Q: What does HSE06 give for Sr2Ca4SeTe5 in C2/m?
A: The alloy formation enthalpy from the C2/m parent compounds Sr6SeTe5 and Ca6SeTe5 is 8.864 meV/atom.